Computed values

We ran GFN1-xTB (tight binding) on Nb8Re (I4/mmm) and found that its C$_{44}$ is 53.29 GPa, its VRH Poisson's ratio is 0.307, its polycrystalline P-wave velocity is 4.144 km s⁻¹, its transverse wave speed c$_{T}$ in a polycrystalline solid is 2.186 km s⁻¹ and its Debye temperature (elastic) is 275.4 K.
We ran HSEsol on CsRbMgCrH6 (P3m1) (spins alternating (10-10) planes) and found that its theoretical bandgap is 2.01 eV.
We ran rVV10 on C7H9N (Fdd2) (remark: doubtful) and found that its conduction-band effective mass is 2.71 mₑ.
When Ir3Ag2Cu2 (I4mm) is calculated with GGA-PBEsol, the mean atomic volume is 14.1 Å³/atom.
We ran r²SCAN on Ge1 Si3 Sr2 Zn4 (P-4m2) (+2% biaxial (001) strain at constant perpendicular cell length) and found that its average DOS within approximately ±0.2 eV of the Fermi level is 0.211 states/eV per atom, its ΔE vs. the undeformed cell is 7.470 meV atom⁻¹ and its average in-plane stress (σ$_{xx}$ + σ$_{yy}$)/2 (tensile > 0) is 2.946 GPa.
When unstrained NaSbO3 (ilmenite, R-3) is measured, the band gap is 3.6 eV. When NaSbO3 (Cmcm) (+1% uniaxial strain along [010]) is calculated with LAK, the theoretical bandgap is 1.84 eV.
We ran SevenNet-0 (machine-learned potential) on Co4 Rh3 Ti1 (Pmm2) (remark: without LO-TO splitting) and found that its highest optical phonon frequency at Γ is 257 cm^-1.
When Bi2 Ga1 Pb1 (Fm-3m) (in the GaSnBi$_{2}$ lattice) is calculated with HSE, the theoretical bandgap is 0.00 eV.
When As1 F4 (P1) is calculated with r2SCAN+D3(BJ), the conduction-band effective mass is 1.46 mₑ.
When Pt4GeTe5 (R-3m) (+2.4% biaxial strain in the (11-20) plane) is calculated with v2-sregTM, the average DOS within approximately ±0.2 eV of the Fermi level is 0.496 states/eV per atom.
We ran GGA-PBEsol on Pt3CoGe4 (Pm) and found that its formation enthalpy is -0.47 eV/atom.
We ran HSE on Cr2 N1 Zn1 (P6$_{3}$/mmc) and found that its average DOS within approximately ±0.2 eV of the Fermi level is 0.417 states/eV per atom, its Voigt–Reuss–Hill shear modulus is 124.7 GPa, its polycrystalline Young's modulus (Hill) is 308.2 GPa, its C$_{11}$ is 363.7 GPa, its C$_{12}$ is 68.55 GPa and its C$_{13}$ is 137.5 GPa.
When C16H12O2S9 (P-1) is calculated with rVV10, the formation enthalpy is -0.08 eV/atom.
When Hg2 Mg1 Te4 Zn1 (P-4m2) (+0.5% uniaxial deformation along [001]) is calculated with r²SCAN, the hole effective mass m$_{h}$* harmonically averaged over directions is 0.161 mₑ, the ΔE vs. the undeformed cell is 0.069 meV atom⁻¹ and the axial stress under uniaxial loading (tensile positive) is 0.134 GPa.
Experimentally, Kr (solid) at ambient pressure has a band gap of 11.6 eV (between occupied and unoccupied single-particle bands). When Kr (Fm-3m) (at 8 gigapascals) is calculated with HSE06+D3, the theoretical bandgap is 9.31 eV.
We ran HSE on In2 Ni1 Yb1 (Cmcm) (ε = -3% along [010], all other strain components zero) and found that its theoretical bandgap is 0.00 eV.